DFT results

According to r2SCAN, the (112) surface of Mg3Sb2 in I41/acd has a surface formation energy of 0.42 J/m².
According to r2SCAN+rVV10, the (31-1) facet of ZnSn2Sb2 in C2/m has a surface formation energy of 0.65 J/m².
According to PBEsol, the (21-31) facet of Bi3RhZrIr3O14 in R-3m has a surface formation energy of 1.20 J/m².
At the r2SCAN level, the (100) facet of VPd6Ag in Fm-3m shows a surface formation energy of 1.59 J/m².
According to r2SCAN, the (100) facet of half-Heusler TiIrAs has a surface formation energy of 2.16 J/m².
At the r2SCAN level, the (221) surface of Sc4Pt4BiSb3 in P-43m (remark: may be polar) shows a surface formation energy of 1.45 J/m².
According to r2SCAN, the (311) facet of HgCoF6 in Fm-3m has a surface formation energy of 0.19 J/m².
According to r2SCAN, the (10-12) facet of Ca5Cr3O13 in P63/m has a surface formation energy of 0.63 J/m².
At the r2SCAN level, the (10-10) facet of Sc3Ru4Zn5 in P-3m1 shows a surface formation energy of 1.63 J/m².
At the r2SCAN level, the (105) surface of LaNi2As2 in I4/mmm (no spin) shows a surface formation energy of 0.83 J/m².
According to r2SCAN, the (111) facet of TaMn in Pm-3m (non-spin-polarized) has a surface formation energy of 3.74 J/m².
At the r2SCAN level, the (110) facet of Mn2MoF7 in C2221 shows a surface formation energy of 0.65 J/m².
According to r2SCAN+U, the (111) surface of NaCr2W2OF11 in C2 (remark: may be polar) has a surface formation energy of 0.81 J/m².
According to r2SCAN, the (110) surface of Cr4TcMn5H10 in P4/mmm has a surface formation energy of 1.37 J/m².
According to r2SCAN, the (201) facet of GaAlS3 in Cc has a surface formation energy of 0.42 J/m².
At the r2SCAN+rVV10 level, the (103) facet of SrHfS4 in P42/mmc shows a surface formation energy of 0.36 J/m².
At the r2SCAN level, the (31-1) facet of La2HfO5 in C2/c shows a surface formation energy of 1.09 J/m².
At the r2SCAN level, the (101) facet of Mn2FeIr in P4/mmm shows a surface formation energy of 2.36 J/m².
At the r2SCAN level, the (100) surface of Ni5Zn in Pmmn shows a surface formation energy of 2.18 J/m².
According to r2SCAN, the (611) facet of W4Si3 in I-43d has a surface formation energy of 2.14 J/m².
According to r2SCAN, the (011) facet of Mn4Ni3Al in Imm2 has a surface formation energy of 1.93 J/m².
At the r2SCAN level, the (112) facet of Mo3Cr in P4/nmm shows a surface formation energy of 3.07 J/m².
At the r2SCAN level, the (111) facet of AlPO4 in Fd-3m shows a surface formation energy of 1.08 J/m².
At the r2SCAN level, the (110) facet of LiCoMn2S4 in I-42m shows a surface formation energy of 0.63 J/m².
At the r2SCAN level, the (10-10) facet of KMnP in P63/mmc (remark: perhaps lowered by a distortion) shows a surface formation energy of 0.46 J/m².
According to r2SCAN+rVV10, the (110) facet of LiZnIn3Bi4 in P-43m has a surface formation energy of 0.46 J/m².
According to r2SCAN, the (10-11) facet of FeRu in P-6m2 has a surface formation energy of 2.63 J/m².
According to r2SCAN, the (110) facet of Nb6NiAl in Pm-3 has a surface formation energy of 2.42 J/m².
According to r2SCAN, the (110) facet of Be13Si3B6C2 in I-43m (remark: may be polar) has a surface formation energy of 1.96 J/m².
At the r2SCAN level, the (10-12) facet of NaNdF4 in P3 shows a surface formation energy of 0.73 J/m².
At the r2SCAN level, the (11-20) surface of Zr3O in P6222 shows a surface formation energy of 1.76 J/m².
According to r2SCAN, the (001) facet of LuVRu4Sn2 in P4/mmm has a surface formation energy of 2.09 J/m².